Within HSE, C on O's site with added H near the interface of amorphous Al2O3 on β-Ga2O3(-201) (0.8 Å into the β-Ga2O3 from interface 1) (remark: one site in one model; a metastable level; the passivant doesn't stay bonded at the defect; this method missed its lab check) is found to have an ε(+2/+1) − E$_{VBM}$(β-Ga$_2$O$_3$) of 1.44 eV and an ε(+1/0) − E$_{VBM}$(β-Ga$_2$O$_3$) of 3.37 eV.